La8NiAl2 (C2/m)
functional: DFT-r2SCAN
elastic constant (C11): 58.4 GPa
elastic constant (C12): 28.5 GPa
elastic constant (C13): 30.5 GPa
elastic constant (C22): 68.9 GPa
elastic constant (C23): 30.6 GPa
elastic constant (C33): 70.8 GPa

La2Y2Ag (#139)
functional: DFT-r2SCAN
elastic constant (C11): 74.8 GPa
elastic constant (C12): 13.7 GPa
elastic constant (C13): 30.4 GPa
elastic constant (C33): 59.9 GPa
elastic constant (C44): 32.1 GPa
elastic constant (C66): 18.5 GPa

Ba3Pd2As2 (#71)
functional: r2SCAN+rVV10
elastic constant (C44): 16.5 GPa
elastic constant (C55): 12.3 GPa
elastic constant (C66): 18.8 GPa

Ba4Cu (#64)
functional: r2SCAN+rVV10
elastic constant (C44): 5.1 GPa
elastic constant (C55): 6.4 GPa
elastic constant (C66): 6.1 GPa

SmOsSi3 (#107)
functional: DFT-r2SCAN
elastic constant (C11): 213 GPa
elastic constant (C12): 77.0 GPa
elastic constant (C13): 94.1 GPa
elastic constant (C33): 238 GPa
elastic constant (C44): 67.3 GPa
elastic constant (C66): 66.7 GPa

NaSrFeF6 (P212121)
functional: r2SCAN+U
elastic constant (C11): 69.2 GPa
elastic constant (C12): 29.4 GPa
elastic constant (C13): 38.9 GPa
elastic constant (C22): 51.4 GPa
elastic constant (C23): 28.7 GPa
elastic constant (C33): 76.3 GPa

CuMn2Ti3(PO4)6 (#1)
functional: r2SCAN+U
elastic constant (C44): 52.2 GPa
elastic constant (C55): 53.8 GPa
elastic constant (C66): 56.6 GPa
elastic constant (C14): -7.9 GPa
elastic constant (C15): -9.9 GPa
elastic constant (C16): -4.5 GPa

BaIn2As2 (#166)
functional: r2SCAN+rVV10
elastic constant (C11): 94.5 GPa
elastic constant (C12): 22.9 GPa
elastic constant (C13): 30.2 GPa
elastic constant (C33): 91.6 GPa
elastic constant (C44): 30.8 GPa
elastic constant (C14): 14.7 GPa

Rh8Zn5B4 (Cmmm)
functional: DFT-r2SCAN
elastic constant (C11): 345 GPa
elastic constant (C12): 162 GPa
elastic constant (C13): 142 GPa
elastic constant (C22): 308 GPa
elastic constant (C23): 146 GPa
elastic constant (C33): 413 GPa

YCoC2 (#9)
functional: DFT-r2SCAN
elastic constant (C11): 293 GPa
elastic constant (C12): 117 GPa
elastic constant (C13): 109 GPa
elastic constant (C22): 287 GPa
elastic constant (C23): 107 GPa
elastic constant (C33): 415 GPa

BiFe2SnO6 (#1)
functional: r2SCAN+U
elastic constant (C24): 3.3 GPa
elastic constant (C25): -11.4 GPa
elastic constant (C26): -2.0 GPa
elastic constant (C34): 4.0 GPa
elastic constant (C35): -0.8 GPa
elastic constant (C36): -1.3 GPa

Ba2GeAsN (P21/m)
functional: r2SCAN+rVV10
elastic constant (C11): 86.0 GPa
elastic constant (C12): 32.1 GPa
elastic constant (C13): 36.6 GPa
elastic constant (C22): 62.2 GPa
elastic constant (C23): 26.5 GPa
elastic constant (C33): 82.3 GPa

Ba2SeS (#141)
functional: r2SCAN+rVV10
elastic constant (C11): 99.8 GPa
elastic constant (C12): 14.9 GPa
elastic constant (C13): 15.2 GPa
elastic constant (C33): 101 GPa
elastic constant (C44): 17.3 GPa
elastic constant (C66): 17.1 GPa

CrMnP2 (#31)
functional: DFT-r2SCAN
elastic constant (C44): 117 GPa
elastic constant (C55): 63.1 GPa
elastic constant (C66): 91.3 GPa

Cs4CaNi3F12 (#166)
functional: r2SCAN+U
elastic constant (C11): 82.5 GPa
elastic constant (C12): 32.4 GPa
elastic constant (C13): 34.5 GPa
elastic constant (C33): 101 GPa
elastic constant (C44): 24.1 GPa
elastic constant (C14): -1.2 GPa

CaCo2CP (#63)
functional: DFT-r2SCAN
elastic constant (C11): 256 GPa
elastic constant (C12): 84.2 GPa
elastic constant (C13): 95.4 GPa
elastic constant (C22): 356 GPa
elastic constant (C23): 65.9 GPa
elastic constant (C33): 319 GPa

CaLaMnFeO6 (#7)
functional: r2SCAN+U
elastic constant (C44): 104 GPa
elastic constant (C55): 102 GPa
elastic constant (C66): 90.0 GPa
elastic constant (C15): -3.6 GPa
elastic constant (C25): -0.6 GPa
elastic constant (C35): 2.5 GPa

Ba6RhPd2Ag (#146)
functional: DFT-r2SCAN
elastic constant (C15): 2.2 GPa

Hf4TiRh5 (#123)
functional: DFT-r2SCAN
remark: elastically unstable
elastic constant (C11): 185 GPa
elastic constant (C12): 210 GPa
elastic constant (C13): 172 GPa
elastic constant (C33): 251 GPa
elastic constant (C44): 55.0 GPa
elastic constant (C66): 53.5 GPa

BaAg2GeTe4 (#23)
functional: r2SCAN+rVV10
elastic constant (C44): 10.1 GPa
elastic constant (C55): 14.0 GPa
elastic constant (C66): 17.8 GPa

Ti4TaMo (#12)
functional: DFT-r2SCAN
elastic constant (C11): 225 GPa
elastic constant (C12): 105 GPa
elastic constant (C13): 108 GPa
elastic constant (C22): 202 GPa
elastic constant (C23): 98.4 GPa
elastic constant (C33): 225 GPa

Sr5Mg2In (Pbam)
functional: DFT-r2SCAN
elastic constant (C11): 32.3 GPa
elastic constant (C12): 5.9 GPa
elastic constant (C13): 10.8 GPa
elastic constant (C22): 35.1 GPa
elastic constant (C23): 14.8 GPa
elastic constant (C33): 38.3 GPa

Rb5LiNiSi2O8 (#15)
functional: r2SCAN+U
elastic constant (C11): 56.7 GPa
elastic constant (C12): 17.3 GPa
elastic constant (C13): 40.8 GPa
elastic constant (C22): 62.3 GPa
elastic constant (C23): 25.1 GPa
elastic constant (C33): 73.1 GPa

Al8SbAs7 (#216)
functional: DFT-r2SCAN
elastic constant (C11): 111 GPa
elastic constant (C12): 52.7 GPa
elastic constant (C44): 55.2 GPa

NbNi9Ge2 (#123)
functional: DFT-r2SCAN
elastic constant (C11): 322 GPa
elastic constant (C12): 161 GPa
elastic constant (C13): 172 GPa
elastic constant (C33): 303 GPa
elastic constant (C44): 119 GPa
elastic constant (C66): 111 GPa

Y2Pd4Pt2B (#123)
functional: DFT-r2SCAN
elastic constant (C11): 243 GPa
elastic constant (C12): 102 GPa
elastic constant (C13): 125 GPa
elastic constant (C33): 208 GPa
elastic constant (C44): 37.8 GPa
elastic constant (C66): 17.2 GPa

Pd3Pt4Cu (C2/m)
functional: DFT-r2SCAN
elastic constant (C46): -10.6 GPa

Mg2Nb2O7 (#2)
functional: DFT-r2SCAN
elastic constant (C24): 13.2 GPa
elastic constant (C25): 15.0 GPa
elastic constant (C26): 7.9 GPa
elastic constant (C34): -9.6 GPa
elastic constant (C35): 12.0 GPa
elastic constant (C36): 1.5 GPa

ZnIn2SeS3 (#1)
functional: r2SCAN+rVV10
elastic constant (C11): 55.2 GPa
elastic constant (C12): 36.1 GPa
elastic constant (C13): 31.9 GPa
elastic constant (C22): 56.2 GPa
elastic constant (C23): 32.0 GPa
elastic constant (C33): 58.9 GPa

Ba3Sc2HfO9 (P-3m1)
functional: DFT-r2SCAN
elastic constant (C11): 229 GPa
elastic constant (C12): 87.3 GPa
elastic constant (C13): 99.1 GPa
elastic constant (C33): 215 GPa
elastic constant (C44): 80.0 GPa
elastic constant (C14): -15.4 GPa

CoFeTi4S8 (P-1)
functional: DFT-r2SCAN
elastic constant (C45): -12.7 GPa
elastic constant (C46): -2.5 GPa
elastic constant (C56): 0.7 GPa

Na2AgInF6 (#146)
functional: DFT-r2SCAN
elastic constant (C15): -2.4 GPa